DFT results

* hexagonal SrNiAs (strontium nickel arsenide) in P6_3/mmc: r²SCAN shear modulus 39.5 GPa, Young's modulus 101 GPa, Poisson ratio 0.27, density 5.69 g/cm³, hydrostatic bulk modulus 72.7 GPa, universal anisotropy index 0.14
* rhombohedral La8O5N3 in R-3m: r²SCAN shear modulus 68.4 GPa, Young's modulus 175 GPa, Poisson ratio 0.28, density 7.28 g/cm³, hydrostatic bulk modulus 132 GPa, universal anisotropy index 0.18
* tetragonal V2Pd9Zn intermetallic in P4/mmm: r²SCAN shear modulus 66.8 GPa, Young's modulus 178 GPa, Poisson ratio 0.33, density 10.7 g/cm³, hydrostatic bulk modulus 179 GPa, universal anisotropy index 1.3
* monoclinic C4H12N2S2Zn in C2/c: r2SCAN+rVV10 shear modulus 4.6 GPa, Young's modulus 12.1 GPa, Poisson ratio 0.33, density 1.77 g/cm³, hydrostatic bulk modulus 11.3 GPa, universal anisotropy index 1.2